DFT results

| Compound | Space group | Functional | Average volume per atom [Å³/atom] |
|---|---|---|---|
| Nb2S5 (niobium sulfide) | C2/m | MACE-MPA-0 (machine-learned potential) | 26.7 |